DFT results

crystal, symmetry, theory, result
InGeSe3, P-31m, r2SCAN+rVV10, minimum germanium–selenium bond distance d_min 2.36 Å; minimum indium–selenium bond distance d_min 2.80 Å
wurtzite beryllium telluride, P63mc, r2SCAN, minimum beryllium–tellurium bond distance d_min 2.45 Å
Cu2Mg2Ba3P4, P-3m1, r2SCAN, minimum copper–phosphorus bond distance d_min 2.47 Å; minimum magnesium–phosphorus bond distance d_min 2.59 Å; minimum barium–phosphorus bond distance d_min 3.27 Å
SnHgAg2TeS3, Cm, r2SCAN+rVV10, minimum tin–sulfur bond distance d_min 2.41 Å; minimum silver–sulfur bond distance d_min 2.51 Å; minimum mercury–sulfur bond distance d_min 2.61 Å; minimum mercury–tellurium bond distance d_min 2.75 Å
CaZnGeO4, Cmcm, r2SCAN, minimum germanium–oxygen bond distance d_min 1.75 Å; minimum zinc–oxygen bond distance d_min 1.94 Å; minimum calcium–oxygen bond distance d_min 2.33 Å
KMnCO3F, P-6c2, r2SCAN+U, minimum carbon–oxygen bond distance d_min 1.29 Å; minimum manganese–fluorine bond distance d_min 2.11 Å; minimum potassium–oxygen bond distance d_min 2.78 Å
manganese ditelluride (MnTe2), Pnnm, r2SCAN, NN Te–Te separation 2.79 Å; minimum manganese–tellurium bond distance d_min 2.86 Å
ZnBi2F12, P-1, r2SCAN+rVV10, minimum bismuth–fluorine bond distance d_min 1.96 Å; minimum zinc–fluorine bond distance d_min 2.01 Å
AlPSe2S2, P222, r2SCAN+rVV10, minimum phosphorus–sulfur bond distance d_min 2.06 Å; minimum phosphorus–selenium bond distance d_min 2.22 Å; minimum aluminum–sulfur bond distance d_min 2.25 Å; minimum aluminum–selenium bond distance d_min 2.38 Å
Bi2Zn2Ba2O, P63/mmc, r2SCAN+rVV10, minimum zinc–oxygen bond distance d_min 2.00 Å; minimum barium–oxygen bond distance d_min 2.69 Å; minimum zinc–bismuth bond distance d_min 2.81 Å; minimum barium–bismuth bond distance d_min 3.53 Å
Zn7Ba6F26, C2/m, r2SCAN, minimum zinc–fluorine bond distance d_min 1.94 Å; minimum barium–fluorine bond distance d_min 2.61 Å
Li7SbO6, R3, r2SCAN, minimum lithium–oxygen bond distance d_min 1.85 Å; minimum antimony–oxygen bond distance d_min 1.99 Å
stannite copper cadmium germanium sulfide, -, r2SCAN, minimum germanium–sulfur bond distance d_min 2.25 Å; minimum copper–sulfur bond distance d_min 2.30 Å; minimum cadmium–sulfur bond distance d_min 2.54 Å
V3La5O7S6, Pmmn, r2SCAN, minimum vanadium–oxygen bond distance d_min 1.80 Å; minimum lanthanum–oxygen bond distance d_min 2.35 Å; minimum vanadium–sulfur bond distance d_min 2.43 Å
BiGeTe3, P-31m, r2SCAN+rVV10, NN Ge–Ge separation 2.41 Å; minimum germanium–tellurium bond distance d_min 2.59 Å; minimum bismuth–tellurium bond distance d_min 3.17 Å
TaCsB2O6, Pmn21, r2SCAN, minimum boron–oxygen bond distance d_min 1.35 Å; minimum tantalum–oxygen bond distance d_min 1.87 Å; minimum cesium–oxygen bond distance d_min 3.13 Å
chromium nitride (CrN), P63/mmc, r2SCAN, minimum chromium–nitrogen bond distance d_min 2.06 Å
NdB2C2, P4/mbm, r2SCAN, minimum boron–carbon bond distance d_min 1.53 Å; minimum neodymium–carbon bond distance d_min 2.78 Å
Cr5ZnS8, I-4m2, r2SCAN, minimum zinc–sulfur bond distance d_min 2.34 Å; minimum chromium–sulfur bond distance d_min 2.35 Å
AlBiO3, R3m, r2SCAN, minimum aluminum–oxygen bond distance d_min 1.86 Å; minimum bismuth–oxygen bond distance d_min 2.24 Å
tetragonal copper manganese arsenide, -, r2SCAN, minimum manganese–arsenic bond distance d_min 2.49 Å; minimum copper–arsenic bond distance d_min 2.51 Å
TaYbBa2O6, Fm-3m, r2SCAN, minimum tantalum–oxygen bond distance d_min 1.99 Å; minimum ytterbium–oxygen bond distance d_min 2.21 Å; minimum barium–oxygen bond distance d_min 2.97 Å
Nb4LaO6, P4/mmm, r2SCAN, minimum niobium–oxygen bond distance d_min 2.04 Å; minimum lanthanum–oxygen bond distance d_min 2.77 Å
V2TiO6, Cm, r2SCAN+U, minimum vanadium–oxygen bond distance d_min 1.68 Å; minimum titanium–oxygen bond distance d_min 1.81 Å